DFT results

At the DFT-HSE06 level, CaMnF5 (calcium manganese fluoride) (P2_1/c) shows a max. abs. magnetic moment per Mn atom (within atomic spheres) of 3.26 μ_B.

At the DFT-HSE06 level, InCrWO6 (indium chromium tungsten oxide) (P-31c) shows a max. abs. magnetic moment per Cr atom (within atomic spheres) of 2.44 μ_B.

At the DFT-HSE06 level, BaZnMnF7 (barium zinc manganese fluoride) (P2_1/c) shows a max. abs. magnetic moment per Mn atom (within atomic spheres) of 3.25 μ_B.

At the DFT-HSE06 level, BiMg2FeO6 (bismuth magnesium iron oxide) (R3) shows a max. abs. magnetic moment per Fe atom (within atomic spheres) of 4.01 μ_B and a max. abs. magnetic moment per O atom (within atomic spheres) of 0.11 μ_B.

At the DFT-HSE06 level, CaCoF5 (calcium cobalt fluoride) (P2_1/c) shows a max. abs. magnetic moment per Co atom (within atomic spheres) of 3.17 μ_B and a max. abs. magnetic moment per F atom (within atomic spheres) of 0.14 μ_B.

At the DFT-HSE06 level, Ce2PdS4 (cerium palladium sulfide) (Fdd2) shows a max. abs. magnetic moment per Ce atom (within atomic spheres) of 0.56 μ_B.

According to DFT-HSE06, C12H8N2O9P2VZn2 (P-1) has a max. abs. magnetic moment per V atom (within atomic spheres) of 0.70 μ_B.

When CrCl3 (vacancy-ordered CdCl2 type) is measured, the ordered moment is 3 μB (for Cr). According to DFT-HSE06, monoclinic chromium trichloride has a max. abs. magnetic moment per Cr atom (within atomic spheres) of 2.77 μ_B.

According to DFT-HSE06, CuNi2Br6 (copper nickel bromide) (P-1) has a max. abs. magnetic moment per Ni atom (within atomic spheres) of 1.64 μ_B, a max. abs. magnetic moment per Cu atom (within atomic spheres) of 0.58 μ_B and a max. abs. magnetic moment per Br atom (within atomic spheres) of 0.16 μ_B.

At the DFT-HSE06 level, Tl3TiF6 (thallium titanium fluoride) (Immm) shows a max. abs. magnetic moment per Ti atom (within atomic spheres) of 0.72 μ_B.

According to DFT-HSE06, CaCrSi4O10 (P4/ncc) has a max. abs. magnetic moment per Cr atom (within atomic spheres) of 3.05 μ_B.

At the DFT-HSE06 level, Rb3LiMn2Cl8 (rubidium lithium manganese chloride) (P-3m1) shows a max. abs. magnetic moment per Mn atom (within atomic spheres) of 4.28 μ_B.

At the DFT-HSE06 level, CePuCl6 (cerium plutonium chloride) (P-6) shows a max. abs. magnetic moment per Pu atom (within atomic spheres) of 4.80 μ_B and a max. abs. magnetic moment per Ce atom (within atomic spheres) of 0.99 μ_B.

At the DFT-HSE06 level, YHfIrO6 (yttrium hafnium iridium oxide) (P-31c) shows a max. abs. magnetic moment per Ir atom (within atomic spheres) of 0.91 μ_B and a max. abs. magnetic moment per O atom (within atomic spheres) of 0.17 μ_B.

At the DFT-HSE06 level, CeTb2N3 (cerium terbium nitride) (P-3m1) (remark: 4f moments left out) shows a max. abs. magnetic moment per Ce atom (within atomic spheres) of 0.81 μ_B.

According to DFT-HSE06, MgP3O9 (Cc) has a max. abs. magnetic moment per O atom (within atomic spheres) of 0.35 μ_B.